Computed values

Calculations on Y3B2 [Pmmm] with r²SCAN yield a magnetic moment per atom of 0.00 μB/atom.
Calculations on TiTe [Pnma, No. 62] with r²SCAN+rVV10 yield a magnetic moment per atom of 0.00 μB/atom.
Calculations on ReFeMg$_2$O$_6$ [R3, No. 146] with r²SCAN+U yield a magnetic moment per atom of 0.30 μB/atom.
With r²SCAN+U, we obtain for Fe$_2$GeO$_5$ [Pbam, No. 55] a magnetic moment per atom of 0.00 μB/atom.
With r²SCAN, we obtain for damiaoite (In$_2$Pt) a magnetic moment per atom of 0.00 μB/atom.
Calculations on Al$_2$Te$_2$S [C2, No. 5] with r²SCAN+rVV10 yield a magnetic moment per atom of 0.00 μB/atom.
Calculations on NiTiGe [Pnma, No. 62] with r²SCAN yield a magnetic moment per atom of 0.00 μB/atom.
With r²SCAN, we obtain for AgMg$_2$P$_2$O$_8$ [I4cm, No. 108] a magnetic moment per atom of 0.00 μB/atom.
Calculations on IrTi$_3$Sc$_2$O$_{12}$ [P312, No. 149] with r²SCAN+U (remark: the magnetic order is undecided) yield a magnetic moment per atom of 0.00 μB/atom.
Calculations on Zn$_2$CO$_3$S [Pccn, No. 56] with r²SCAN+rVV10 yield a magnetic moment per atom of 0.00 μB/atom.
Calculations on brunogeierite (Fe$_2$GeO$_4$) with r²SCAN+U yield a magnetic moment per atom of 0.00 μB/atom.
Calculations on Ba3TiN3 [P63/m] with r²SCAN yield a magnetic moment per atom of 0.00 μB/atom.
With r²SCAN+rVV10, we obtain for HfNi4As4 [C2/m] a magnetic moment per atom of 0.00 μB/atom.
With r²SCAN+U, we obtain for V$_2$GaO$_4$ [P2/c, No. 13] a magnetic moment per atom of 0.00 μB/atom.
With r²SCAN+rVV10, we obtain for NiAs-type CoSe [P63/mmc] (remark: the magnetic order is undecided) a magnetic moment per atom of 0.69 μB/atom.
Calculations on Al$_5$BeCo$_8$ [Cmmm, No. 65] with r²SCAN (remark: the magnetic order is undecided) yield a magnetic moment per atom of 0.00 μB/atom.